| crystal | space group | system | method | remark | E<sub>f</sub> [eV] |
|---|---|---|---|---|---|
| ordered Sn<sub>0.0625</sub>Ge<sub>0.0625</sub>Si<sub>0.875</sub> | #160 | V<sub>Si</sub><sup>0</sup> defect (site 9 of 14), 48-atom supercell, referenced to the pure elements | GGA-PBEsol | doubtful: it relaxed to a cell whose proportions differ from the given one's by over 8% | 3.2 |
| keatite (SiO<sub>2</sub>) | #96 | V<sub>Si</sub><sup>0</sup> defect (site 2 of 2), Si-rich case, periodic cell with 36 atoms | HSE | - | 16.6 |
| MgZn<sub>5</sub>S<sub>5</sub>Se | #8 | V<sub>S</sub><sup>0</sup> defect (site 4 of 5), 36-atom supercell, referenced to the pure elements | SG4 | doubtful: it includes the strain energy of another functional's geometry | 3.8 |
| BaEuFe<sub>2</sub>O<sub>5</sub> | #123 | O<sub>i</sub><sup>0</sup> defect, 36-atom supercell, referenced to the pure elements | r²SCAN | not the ground state | -2.1 |
| WMo<sub>8</sub>Pt<sub>3</sub> | #10 | Pt<sub>Mo</sub><sup>0</sup> defect (site 5 of 5), 24-atom supercell, referenced to the pure elements | r²SCAN | - | -0.8 |
| RbMnI3 | P-1 | neutral I vacancy (2-fold site), 30-atom cell, from the pure elements | HSE | doubtful: it includes the strain energy of another functional's geometry | 3.0 |
| KInSbH | R3m | neutral Sb vacancy, 52-atom cell, from the pure elements | r2SCAN+D4 | doubtful: it includes the strain energy of another functional's geometry | 2.5 |
| Cr<sub>5</sub>MnSi<sub>2</sub> | #115 | V<sub>Si</sub><sup>0</sup> defect, 32-atom supercell, referenced to the pure elements | r2SCAN+rVV10 | - | 4.0 |